First-principles data

Formula & Symmetry & System & Theory & Remark & Result & measured \\
\hline
β-BeO & - & uniaxial [100] strain of +4.5%, laterally clamped & r2SCAN+D3(BJ) & without LO-TO splitting & maximum zone-center phonon frequency (no LO-TO splitting) 976 cm⁻¹ & unstrained BeO (bromellite, P63mc): highest zone-centre phonon = 1097 cm⁻¹ (Raman) \\
BiCu2Sn4 & R-3m & - & r2SCAN+SOC & - & calculated bandgap energy 0.00 eV & - \\
Ti2Os & P-3m1 & - & r2SCAN & without LO-TO splitting & maximum zone-center phonon frequency (no LO-TO splitting) 320 cm⁻¹ & - \\
chalcopyrite CuAlS2 & I-42d & - & PBEsol & - & lowest optical phonon frequency at Γ (imaginary shown as negative) 80.85 cm⁻¹; Tr(κ_L)/3 at 300 K 8.480 W/m-K; lattice contribution to the thermal conductivity normal to the c axis at 300 K 8.191 W/m-K; lattice thermal conductivity κ_L along c at 300 K 9.057 W/m-K; isotropic average of the lattice thermal conductivity tensor at 300 K in the absence of isotopic disorder 8.512 W/m-K & - \\
GeTe2 & P42/mnm & - & SOGGA11 & - & average volume per atom 28.9 Å^3/atom & - \\
Sr5CaAg4Hg2 & C2/m & - & PET-OMat-S (machine-learned potential) & - & VRH shear modulus G 12.58 GPa; Hill-averaged Young's modulus 32.89 GPa; Hill-averaged Poisson ratio 0.308; polycrystalline longitudinal elastic wave velocity v_l 2.757 km s⁻¹; polycrystalline shear wave velocity 1.453 km s⁻¹; elastic Debye temperature θ_D 154.9 K & - \\
sulvanite-type Cu3VTe4 & - & - & PET-OMAD-S (machine-learned potential) & - & VRH shear modulus G 14.19 GPa; Hill-averaged Young's modulus 36.67 GPa; C11 48.01 GPa; C12 20.03 GPa; C44 14.33 GPa; Hill-averaged Poisson ratio 0.292 & - \\
BaRu2Sb2 & I4/mmm & - & HISS & - & N(E) within ~0.2 eV of E_F 0.209 states/eV per atom & - \\
RuPd2NiGe2 & P-4m2 & +1% uniaxial strain along [001] & LDA & - & N(E) within ~0.2 eV of E_F 0.782 states/eV per atom & - \\
ZnCd3In2P2N8 & P1 & - & WC & doubtful: it includes the strain energy of another functional's geometry & formation energy per atom -0.33 eV/atom & - \\
V2S3 & R-3c & at a pressure of 4 GPa & HSE06 & - & average volume per atom 14.6 Å^3/atom & - \\
RuNiCu & P3m1 & - & optB88-vdW & - & average volume per atom 12.4 Å^3/atom & - \\